KNO2 (space group Cm) by r²SCAN => K/μ 3.16, compressional wave velocity 3.44 km s⁻¹, shear sound velocity 1.62 km s⁻¹, mean sound velocity v_m 1.82 km s⁻¹, Debye temperature 207 K, amorphous limit of the lattice thermal conductivity 0.54 W/mK